At the r2SCAN+rVV10//rev-vdW-DF2 level, HCOO adsorbed on the Mo(110) surface at an ethylbenzene precoverage of 1.7 nm⁻² (1.75 nm² cell, PhEt: ethylbenzene) (remark: the same calculation in rev-vdW-DF2 missed its lab check on clean surfaces; the search may have missed a lower arrangement of the layer; the clean surface's cell may differ in width) shows a shift in adsorption energy vs. the clean surface (positive if weaker) of -0.12 eV. At the rev-vdW-DF2 level, atomic O adsorbed on Ru(0001) precovered with 1.3 dmbd per nm² (1.59 nm² cell, dmbd: 2,3-dimethylbutadiene) (remark: this method missed its lab check on clean surfaces; the clean surface's cell may differ in width) shows a shift in adsorption energy vs. the clean surface (positive if weaker) of -0.06 eV. At the r2SCAN+rVV10//rev-vdW-DF2 level, NH2NH adsorbed on Rh(111) precovered with 1.3 acac per nm² (1.57 nm² cell, acac: acetylacetonate) (remark: the same calculation in rev-vdW-DF2 missed its lab check on clean surfaces; the slab's lower magnetic state isn't used; the clean surface's cell may differ in width) shows a shift in adsorption energy vs. the clean surface (positive if weaker) of -0.05 eV. According to r2SCAN+rVV10//rev-vdW-DF2, Cp adsorbed on Al/Ni-terminated NiAl(110) precovered with 3.7 I per nm² (surface cell area 1.64 nm²) (remark: the same calculation in rev-vdW-DF2 missed its lab check on clean surfaces; the clean surface's cell may differ in width) has a shift in adsorption energy vs. the clean surface (positive if weaker) of -0.11 eV.